DFT results

We ran r²SCAN on Hf2MnCo2Al5 (P4/mbm) and found that its density of states at the Fermi level with spin-orbit coupling is 0.44 per eV per atom and its SOC-corrected cohesive energy is 4.71 eV atom⁻¹. When Sr3Ca7Au4 (C2/m, #12) is calculated with r²SCAN, the density of states at the Fermi level with spin-orbit coupling is 0.74 per eV per atom. When La2PtAu (Amm2) is calculated with r²SCAN, the density of states at the Fermi level with spin-orbit coupling is 0.78 per eV per atom. When Y4Bi3Se (Cmmm, #65) is calculated with r2SCAN+rVV10, the density of states at the Fermi level with spin-orbit coupling is 0.28 per eV per atom. When La2Pt3ZnSn4 (P-4m2, #115) is calculated with r²SCAN, the density of states at the Fermi level with spin-orbit coupling is 0.37 per eV per atom. We ran r²SCAN on CaAu8Bi3 (R3m, #160) and found that its density of states at the Fermi level with spin-orbit coupling is 0.31 per eV per atom. We ran r²SCAN on CrIr2 (Pnma, #62) and found that its density of states at the Fermi level with spin-orbit coupling is 0.45 per eV per atom and its SOC-corrected cohesive energy is 5.60 eV atom⁻¹. We ran r²SCAN on CeRhSn (P-62m, #189) and found that its density of states at the Fermi level with spin-orbit coupling is 1.40 per eV per atom. We ran r²SCAN on Ni2RhPt (I4/mmm, #139) and found that its density of states at the Fermi level with spin-orbit coupling is 1.19 per eV per atom and its SOC-corrected cohesive energy is 4.94 eV atom⁻¹. When La8As3PTe4 (R-3m, #166) is calculated with r2SCAN+rVV10, the density of states at the Fermi level with spin-orbit coupling is 0.43 per eV per atom. When Sc3PtGa2Al3 (P-62m, #189) is calculated with r²SCAN, the density of states at the Fermi level with spin-orbit coupling is 0.24 per eV per atom. When Na2LaPaSe4 (P2/m, #10) is calculated with r2SCAN+rVV10, the density of states at the Fermi level with spin-orbit coupling is 0.44 per eV per atom. We ran r²SCAN on Ti2PdPt2 (P4/mbm, #127) and found that its density of states at the Fermi level with spin-orbit coupling is 0.46 per eV per atom. We ran r²SCAN on TaNb2Se4 (C2/m, #12) and found that its density of states at the Fermi level with spin-orbit coupling is 0.33 per eV per atom. We ran r²SCAN on MgZr2Ir5B2 (P4/mbm) and found that its density of states at the Fermi level with spin-orbit coupling is 0.25 per eV per atom and its SOC-corrected cohesive energy is 6.52 eV atom⁻¹. When ZrNbW4 (F-43m, #216) is calculated with r²SCAN, the density of states at the Fermi level with spin-orbit coupling is 0.47 per eV per atom and the SOC-corrected cohesive energy is 7.08 eV atom⁻¹. We ran r²SCAN on Mg3Rh2Sn2 (R-3m, #166) and found that its density of states at the Fermi level with spin-orbit coupling is 0.33 per eV per atom. When NbNi2Pt2 (C2/c, #15) is calculated with r²SCAN, the density of states at the Fermi level with spin-orbit coupling is 0.83 per eV per atom and the SOC-corrected cohesive energy is 5.56 eV atom⁻¹. When Zr5Ni2Sb (I4/mcm, #140) is calculated with r²SCAN, the density of states at the Fermi level with spin-orbit coupling is 0.88 per eV per atom. When Rb3NI (P-1) is calculated with r2SCAN+rVV10, the density of states at the Fermi level with spin-orbit coupling is 0.37 per eV per atom. When Y6Ge2AsTe3 (C2/m, #12) is calculated with r2SCAN+rVV10, the density of states at the Fermi level with spin-orbit coupling is 0.20 per eV per atom. When HfZr2FeRh2Al3 (Amm2, #38) is calculated with r²SCAN, the density of states at the Fermi level with spin-orbit coupling is 0.51 per eV per atom and the SOC-corrected cohesive energy is 5.49 eV atom⁻¹. When HfTi2Ni (P4/mmm, #123) is calculated with r²SCAN, the density of states at the Fermi level with spin-orbit coupling is 0.97 per eV per atom and the SOC-corrected cohesive energy is 5.12 eV atom⁻¹. We ran r²SCAN on Sc4As3Te (P63/mmc, #194) and found that its density of states at the Fermi level with spin-orbit coupling is 0.23 per eV per atom.